Calculated properties

crystal & space group & system & experimental value & theory & calculated energy gap [eV] \\
\hline
orthorhombic Mg$_3$PbSSe$_3$ & Pmm2 & - & - & DD-PBE0 & 2.03 \\
Ti & P6/mmm & +2.4% uniaxial strain along [1-100], other dimensions held & unstrained Ti (hexagonal): band gap 0 eV (a metal, no gap) & rSCAN & 0.00 \\
monoclinic Al$_2$LiS$_3$I & Cm & - & - & optB88-vdW & 2.14 \\
monoclinic Al$_2$Li$_2$Se$_3$Te & C2 & - & - & HSE06 & 3.52 \\
cubic AuScMg$_2$ & F$\bar{4}$3m & - & - & r²SCAN & 0.00 \\
CdGeP$_2$ chalcopyrite & - & -3% equibiaxial strain in (110) & unstrained CdGeP2 (chalcopyrite, I-42d): band gap 1.8 eV (298 K) & r²SCAN & 1.20 \\
orthorhombic LaYSi$_2$ & Pmc2$_1$ & at the lattice parameters of CaLaSi$_2$ & - & r²SCAN & 0.00 \\
tetragonal Ag$_2$MgGeS$_4$ & I$\bar{4}$ & at the lattice parameters of MgAg$_2$SnS$_4$ & - & HSE06 & 2.32 \\